DFT results

rev-vdW-DF2 run on NiCl2* + Si* -> NiCl* + SiCl* on Ni (111) (remark: the saddle is only one stage's, and another may be higher; DFT didn't follow the whole path) finished: r(Ni···Cl) of the scissile bond in the transition structure = 2.19 Å, Cl-Si bond length in the transition state (forming bond) = 2.48 Å, imaginary frequency of the transition state (magnitude, rigid slab) = 69 1/cm, net Bader charge of the adsorbate at the transition state = -0.02 e, zero-point energy contribution to the forward activation barrier = -0.02 eV